compound, case, theory, remark, result
"Al–Sr pair (neutral atoms, isolated)", "lowest electronic state found, spin-unrestricted", scalar-relativistic MP2, unlike r2SCAN's, net number of unpaired spins (0.35 Å apart) 1; net number of unpaired spins (1.8 Å apart) 3
"V–Pt pair (neutral atoms, isolated)", "lowest electronic state found, spin-unrestricted", scalar-relativistic r2SCAN, -, net number of unpaired spins (0.7 Å apart) 3; net number of unpaired spins (0.8 Å apart) 3; net number of unpaired spins (0.9 Å apart) 3; net number of unpaired spins (1 Å apart) 3; net number of unpaired spins (1.1 Å apart) 3; net number of unpaired spins (1.2 Å apart) 3
"Ga–Sr pair (neutral atoms, isolated)", "lowest electronic state found, spin-unrestricted", scalar-relativistic MP2, unlike r2SCAN's, net number of unpaired spins (0.8 Å apart) 1
"I–Lu pair (neutral atoms, isolated)", "lowest electronic state found, spin-unrestricted", scalar-relativistic CCSD(T), unlike r2SCAN's, net number of unpaired spins (0.4 Å apart) 2; net number of unpaired spins (1 Å apart) 0.00; net number of unpaired spins (1.2 Å apart) 2; net number of unpaired spins (1.3 Å apart) 2; net number of unpaired spins (1.6 Å apart) 0.00